DFT results

Calculations on SiBi4Te7 in P-3m1, No. 164 with HSE yield a calculated energy gap of 0.9 eV.

With HSE, we obtain for Ba6SiGeO2 in I-42m, No. 121 (-3% [110] uniaxial strain) a calculated energy gap of 0.2 eV.

With GGA-PBEsol, we obtain for AgTmTe2 in P-421m, No. 113 a calculated energy gap of 0.0 eV.

Calculations on Bi3Pd3Ba2 in Immm, No. 71 with HSE12s yield a calculated energy gap of 0.0 eV.